Simulation summary

formula & symmetry & system & method & remark & result \\
\hline
gas-phase dissociative ionization e⁻ + SnH2(NMe2)2 → SnH(NMe2)2 + H⁺ + 2 e⁻ & - & - & r2SCAN-D4//ωB97X-D3(BJ) & not checked against measurements & thermodynamic threshold (T = 0 K) 16.30 eV \\
an extra K atom in hydrogenated amorphous silicon nitride (SiN:H) with 20% H & - & charge +1, Fermi level at mid-gap, mean over cells' lowest sites & DD-PBE0 on r2SCAN geometries & not checked against measurements; the glass is a bond-switching model; the guest binds to a flaw of the glass in some cells & solution energy relative to a free K atom -2.00 eV \\
monoclinic (P21/c) HfO2 & - & clamped to the polar phase's (011) plane at -1% biaxial strain, in its own lowest orientation & r2SCAN+rVV10 & - & theoretical density 9.901 g/cc; effective polar phonon frequency ω_eff 305 cm-1 \\
an N vacancy near the interface of Si3N4 on Si(111) & - & 4.2 Å into the amorphous Si3N4 from interface 2, at a site bonded to 3 Si & hybrid DFT (HSE06) & one site in one model; this method missed its lab check & isotropic 29Si hyperfine parameter at the most spin-polarized atom in charge state 0 -794.0 MHz \\
antipolar orthorhombic (Pbca) Hf0.5Zr0.5O2 with Ti on 6.25% of the cation sites & - & clamped to the polar phase's (001) plane at -3% biaxial strain, in its own lowest orientation, one quasi-random Hf15Zr15Ti2O64 cell & DFT (r2SCAN) & not checked against measurements & calculated energy gap (counting any defect levels) 3.44 eV \\
Li1 Nb1 O3 & No. 161 & LiNbO3-type structure, in tension along [2-1-10], other stresses relaxed & HSE06 on r2SCAN geometries & the same calculation in r2SCAN missed its lab check & theoretical tensile strength (estimated at the strain of the r2SCAN stress peak) 8.98 GPa \\
Al-terminated CsCl-type NiAl(100) under a thin melt-quenched Ta layer & - & layer of 26 atoms per nm², mean of 2 samples, 131 Å² surface cell & r2SCAN + Boltzmann transport & this method missed its lab check on pure metals; a learned potential made the layer; so thin a layer can crystallize, which makes the result depend on the cell & non-specularity 1 − p of electron scattering (0 if specular) 0.759; (ρ_film − ρ0)·t/2 for a thick film with two identical surfaces 8.63 μΩ cm nm \\
splitting of surface-bound SiH₂I₂ into surface-bound SiHI₂ and one hydrogen adatom on the nickel/silicon-terminated (010) face of NiSi (b the shortest axis, c the longest) & - & - & RPBE//rev-vdW-DF2 & not checked against measurements; a bond is so stretched that an adsorbate may be little more than its pieces & ΔEr (each adsorbed species calculated separately) -0.43 eV \\
Σ13 (510)[001] symmetric tilt grain boundary in diamond-cubic Ge & - & - & DFT (r2SCAN) & may depend on the cell's size & minimum Ge-Ge separation 2.40 Å \\
transition state in the aqueous cleavage of the Si-O bond of Si(CH3)3-OSiH3 (a cluster model of a low-k organosilicate) by water (helped by H2PO4⁻) & - & 3 further explicit waters, etchant at 1 mol/L, direct path with no adduct; at this point: Si-O forms, Si-O breaks and 4 H transfers & ωB97M-V/SMD//B3LYP-D4 & - & Si(central)–O(leaving) Wiberg index 0.23; IAO net charge q(Si) of the central atom 1.50 e; IAO partial charge of the leaving oxygen atom -0.90 e; Wiberg bond index (WBI) for the incipient Si–O bond 0.43 \\
the reaction HCN* → CH* + N* on Si-terminated NiSi2(111) & - & - & harmonic transition-state theory on r2SCAN+rVV10//rev-vdW-DF2 & the same calculation in rev-vdW-DF2 missed its lab check on barriers; only an estimate, as no saddle converged & decadic logarithm of the forward rate coefficient in s⁻¹ at 200 °C -11.9; decadic logarithm of the forward rate coefficient in s⁻¹ at 300 °C -7.6; decadic logarithm of the forward rate coefficient in s⁻¹ at 400 °C -4.6; log10 of the reverse rate constant in s⁻¹ at 300 °C, per site at unit coverages 2.7; log10 of the reactive sticking coefficient at 300 °C -17.1 \\
t-phase ZrO₂ (space group P42/nmc) & - & clamped to the polar phase's (001) plane at -3% biaxial strain, in its own lowest orientation & DFT (LDA) & not checked against measurements & mean optical dielectric constant 5.59 \\
polar orthorhombic (Pca21) HfO2 with Nb on 12.5% of the cation sites and N on 6.25% of the anion sites & - & stress-free, one quasi-random Hf28Nb4O60N4 cell, lowest unconstrained path found for polarization reversal in 32 formula units & HSE06 on r2SCAN+rVV10 geometries & not checked against measurements & energy barrier to polarisation reversal, ΔEb 69.2 meV per formula unit \\
CrB-type SrSi & Cmcm & r2SCAN structure, axes c < a < b & r2SCAN + spin-orbit coupling & - & Sharvin conductance per unit area through the (001) plane 0.224 ×10¹⁵ S/m²; Sharvin conductance per unit area through the (100) plane 0.150 ×10¹⁵ S/m²; Sharvin conductance per unit area through the (010) plane 0.0979 ×10¹⁵ S/m²; Sharvin conductance per unit area through the (110) plane 0.148 ×10¹⁵ S/m²; Sharvin conductance per unit area through the (101) plane 0.201 ×10¹⁵ S/m²; Sharvin conductance per unit area through the (011) plane 0.215 ×10¹⁵ S/m² \\
amorphous In-Ga-Zn oxide (In:Ga:Zn = 4:2:3) & - & O atom (bonded to 2 In, 1 Ga and 1 Zn; 2.76 Å from the defect) at interstitial H (charge +1; as a hydroxyl; nearest metals Zn at 2.2 Å, Zn at 2.6 Å, In at 2.6 Å, In at 2.7 Å and In at 2.8 Å) & DFT (r2SCAN) & not checked against measurements; a learned potential made the glass; without the cell's charged background, about 0.2 eV higher per unit of positive charge; with the core hole its sign may differ & ΔEB(O 1s, initial state) with respect to the pristine-film O average -0.32 eV; O 1s binding energy shift in the initial-state approximation, relative to the same atom without the defect -0.05 eV \\
Al & Fm-3m & free-standing 0.45 nm diameter [111] nanowire, 7 atoms per repeat, 300 K, current along the wire & DFT (r2SCAN) & not checked against measurements & G_ball (ΔEF = -0.2 eV) 1.96 G₀; G_ball (ΔEF = -0.1 eV) 2.00 G₀; G_ball (ΔEF = +0.1 eV) 2.33 G₀; G_ball (ΔEF = +0.2 eV) 3.02 G₀ \\
monolayer puckered GeSe (free-standing) containing Ge_Se & - & - & hybrid DFT (HSE06) & the same atoms are lower as another defect; not checked against measurements & formation energy when neutral (from diamond-structure Ge and solid Se) 2.23 eV; E_form of the neutral defect, Ge-rich 1.87 eV; E_form of the neutral defect, Se-rich 2.59 eV \\
Ga1 N1 & - & hydrogen at an interstitial site, charge -1 & hybrid DFT (HSE06) & - & shortest H–Ga distance around H (×3) 1.84 Å; radial force constant kr between H and each of its 3 nearest Ga neighbours 1.2 eV/Å²; shortest H–N distance around H (×3) 2.31 Å; radial force constant kr between H and each of its 3 nearest N neighbours 2.9 eV/Å²; H–N distance (4th to 6th nearest N atoms) 2.36 Å; k_stretch(H–N) for the 4th–6th nearest N 3.3 eV/Å² \\
isolated neutral Li–Mo atom pair & - & lowest electronic state found, spin-unrestricted & scalar-relativistic r2SCAN & - & ⟨S²⟩ value at R = 0.8 Å 0.76; ⟨S²⟩ value at R = 0.9 Å 0.76; ⟨S²⟩ value at R = 1 Å 0.76; ⟨S²⟩ value at R = 1.1 Å 3.76; ⟨S²⟩ value at R = 1.2 Å 3.76; ⟨S²⟩ value at R = 1.3 Å 3.75 \\
reaction MoCp(CO)* → Mo(CO)* + (Cp)* on Mo(110) & - & - & RPBE//rev-vdW-DF2 & this method puts whole depositions too far uphill; close to its periodic image, so may depend on the cell's size & ΔEr (each adsorbed species calculated separately) 0.15 eV \\
the gas-phase reaction Ti(CH3CH(CH3)O)4 → Ti(CH3CH(CH3)O)3(CH3) + CH3CHO & - & - & transition-state theory on ωB97M-V//PBE0-D3(BJ) with Lindemann falloff & this method missed its lab check on main-group rates & log10 of the pressure-dependent rate constant in s⁻¹ at 300 °C and 100 Pa of N₂ -7.8 \\
monoanion [As(C₄H₃O₆)(OH)₃]⁻ in water solution & - & octahedral, singlet, ligand bound by 2 alcohol O and 1 carboxyl O, protonated at carboxyl O; ligand, in any protonation state: L-tartrate & ωB97M-V/SMD//B3LYP-D4 with no outer waters & - & highest occupied orbital eigenvalue εH -9.742 eV; LUMO energy level (E_LUMO, potentially a diffuse state) 0.674 eV; solvation free energy (continuum model) -268.6 kJ mol⁻¹; molecular dipole moment referenced to the center of mass 9.42 D \\
an isolated pair of neutral H and Re atoms & - & lowest electronic state found, head-on collision, by centre-of-mass energy & scalar-relativistic PBE0 & not checked against measurements; lacks spin-orbit coupling, which matters here & distance of closest approach at 1 eV 1.191 Å; distance of closest approach at 3 eV 1.112 Å; distance of closest approach at 10 eV 0.955 Å; distance of closest approach at 30 eV 0.763 Å; distance of closest approach at 100 eV 0.546 Å \\
gaseous GaClI2⁺ & - & doublet, cation of: chlorodiiodogallium & ωB97X-D3(BJ) & - & harmonic wavenumber of normal mode 1 of 6 in order of increasing frequency 78 cm-1; harmonic wavenumber of normal mode 2 of 6 in order of increasing frequency 96 cm-1; harmonic wavenumber of normal mode 3 of 6 in order of increasing frequency 96 cm-1; harmonic wavenumber of normal mode 4 of 6 in order of increasing frequency 212 cm-1; harmonic wavenumber of normal mode 5 of 6 in order of increasing frequency 240 cm-1; harmonic wavenumber of normal mode 6 of 6 in order of increasing frequency 521 cm-1 \\